{"formula": "BaPtO₂", "sg": "Pnma", "xc": "DFT-r2SCAN", "remark": "with spin-orbit coupling", "energy relative to the most stable decomposition products [meV per atom]": 35}
{"formula": "Hf₃Ru₄Si", "sg": "P4/mmm", "xc": "DFT-r2SCAN", "bulk modulus K [GPa]": 222}
{"formula": "carborundum (SiC)", "sg": "P4₂/mnm", "xc": "DFT-r2SCAN", "crystal density [g/cm^3]": 3.09, "E_coh per atom [eV per atom]": 6.36, "lab value": "SiC (moissanite, P63mc): density 3.22 g/cm³ (synthetic); SiC (phase not stated): cohesive energy 295 kcal/mol"}
{"formula": "Ti₅CuAl₄", "sg": "P4/m", "case": "(211) surface plane", "xc": "DFT-r2SCAN", "γ_surf [J m-2]": 1.82}
{"formula": "TaNbO5", "sg": "I41md", "xc": "DFT-r2SCAN", "magnetization M [μB per atom]": 0.00}
{"formula": "ScHf₂N", "sg": "R3m", "case": "O in dilute solid solution", "xc": "DFT-r2SCAN", "solution energy of O on the N site [eV]": -7.52, "solution energy of O on the N site at saturation [eV]": -0.51, "O_N defect relaxation volume ΔV_rel [Å3]": -2.0}
{"formula": "Bi₃Sb₅O₁₂", "sg": "I-43m", "xc": "a learned potential, on slabs that it relaxed and DFT didn't", "weighted surface energy ⟨γ⟩ from the Wulff construction (slabs optimised with an ML potential, not with DFT) [J m-2]": 0.54, "relative area of the predominant {hkl} family on the equilibrium crystal shape (ECS), from MLIP-optimized slabs without DFT reoptimization [%]": 46, "equilibrium morphology flatness from MLFF-optimised slabs without DFT re-optimisation": 1, "elongation of the equilibrium crystal shape from slabs relaxed with a machine-learned potential rather than DFT": 1, "ECS sphericity from MLFF-relaxed slabs without DFT relaxation": 0.95}
{"formula": "IrGeAs", "sg": "Pmn2₁", "xc": "DFT-r2SCAN", "bulk modulus K [GPa]": 167}
{"formula": "TiTaMo", "sg": "Cm", "case": "(001) surface plane", "xc": "DFT-r2SCAN", "γ_surf [J m-2]": 2.00}
{"formula": "CsPrTe₂", "sg": "R-3m", "case": "(10-14) surface plane, against: GaAs", "xc": "r2SCAN+rVV10", "remark": "4f levels left out", "depth of the valence band maximum below the vacuum level in semilocal DFT [eV]": 4.56, "E_vac − E_CBM (semilocal DFT) [eV]": 3.04}
{"formula": "Sb₂AsSe", "sg": "Cm", "xc": "r2SCAN+D4", "energy barrier for interlayer sliding [meV/Å²]": 2.96, "interlayer slip barrier (harder-to-shear interface if there are two) [meV/Å²]": 2.96}
{"formula": "Ni₂Cu", "sg": "Pmmn", "xc": "DFT-r2SCAN", "bulk modulus K [GPa]": 197}
{"formula": "MgTi₂B₆", "sg": "P6/mmm", "xc": "DFT-r2SCAN", "mean atomic volume [A^3/atom]": 8.8}
{"formula": "monoclinic distrontium silicate", "xc": "DFT-HSE06", "computed bandgap energy [eV]": 6.44}
{"formula": "4H-InN", "sg": "P63mc", "xc": "the study of doping limits (r2SCAN+rVV10, against HSE06's band edges)", "EC − EF at the n-type doping limit [eV]": -3.02, "E_pin(p-type) − E_VBM [eV]": 0.05}
{"formula": "V2MoO8", "sg": "Cmm2", "xc": "DFT-HSE06", "computed bandgap energy [eV]": 2.12}